{"formula": "IrCo4 intermetallic", "sg": "R-3m, No. 166", "xc": "r2SCAN+rVV10", "magnetization M [Bohr magnetons per atom]": 1.66}
{"formula": "titanium zirconium molybdenum nitride (TiZr2MoN4)", "sg": "P3m1, No. 156", "case": "using the TiNb2MoN4 cell parameters", "xc": "HSEsol", "magnetization M [Bohr magnetons per atom]": 0.20}
{"formula": "PVO4", "sg": "I41/amd", "xc": "PBEsol", "magnetization M [Bohr magnetons per atom]": 0.33}
{"formula": "GdRu2", "sg": "Fd-3m", "expt.": "GdRu2 (phase not stated): saturation moment per atom 2.12 μB", "xc": "r²SCAN", "remark": "not the ground state", "magnetization M [Bohr magnetons per atom]": 0.10}
{"formula": "γ-Ni2SiO4", "case": "(110) biaxial strain, ε∥ = +1.6%, ε⊥ = 0", "xc": "TASK", "magnetization M [Bohr magnetons per atom]": 0.57}
{"formula": "Fe4Ga3", "sg": "I4/mmm", "case": "on the lattice of Fe4Al3", "xc": "MS-PBEl", "magnetization M [Bohr magnetons per atom]": 1.35}
{"formula": "HfVS3Se", "sg": "P3m1, No. 156", "xc": "rVV10+SOC", "magnetization M [Bohr magnetons per atom]": 0.17}
{"formula": "Zr2MnZn3 intermetallic", "sg": "R-3m, No. 166", "xc": "optB86b-vdW", "magnetization M [Bohr magnetons per atom]": 0.00}
{"formula": "V2Pt2S6TeSe", "sg": "Cm", "xc": "HSE06+D3(BJ)", "magnetization M [Bohr magnetons per atom]": 0.17}
{"formula": "MnCoNi10 intermetallic", "sg": "C2/m, No. 12", "xc": "HSEsol", "magnetization M [Bohr magnetons per atom]": 1.10}
{"formula": "Pt4Ni6LiAu intermetallic", "sg": "I4/mmm, No. 139", "case": "using the Pt4Pd6LiAu cell parameters", "xc": "TM", "magnetization M [Bohr magnetons per atom]": 0.47}
{"formula": "lead chromium fluoride (PbCrF6)", "sg": "R-3, No. 148", "xc": "MGGAC", "magnetization M [Bohr magnetons per atom]": 0.25}
{"formula": "manganese vanadium oxide (Mn3V2O8)", "sg": "P-1, No. 2", "xc": "r2SCAN+rVV10", "magnetization M [Bohr magnetons per atom]": 1.15}
{"formula": "Y3Fe2Zn intermetallic", "sg": "P4/mmm, No. 123", "xc": "PBEsol+SOC", "magnetization M [Bohr magnetons per atom]": 0.59}
{"formula": "MnCaSe2O8", "sg": "C2/m, No. 12", "xc": "r2SCAN+rVV10", "magnetization M [Bohr magnetons per atom]": 0.42}
{"formula": "manganese iron zinc nitride (MnFe2ZnN)", "sg": "P4/mmm, No. 123", "case": "(110) in-plane biaxial strain of -1%", "xc": "r2SCAN+rVV10", "magnetization M [Bohr magnetons per atom]": 1.61}